SrTh13RuS13 [R3] was studied in r²SCAN+rVV10, where its mass density equals 9.09 g/cm³, its decomposition energy (negative if stable) equals 30 meV per atom, its atomisation energy per atom equals 6.65 eV/atom and its density of states at the Fermi level equals 0.62 per eV per atom.
CaAuAs [P63/mmc] was studied in r²SCAN, where its mass density equals 7.72 g/cm³, its decomposition energy (negative if stable) equals -122 meV per atom, its atomisation energy per atom equals 3.78 eV/atom and its density of states at the Fermi level equals 0.03 per eV per atom.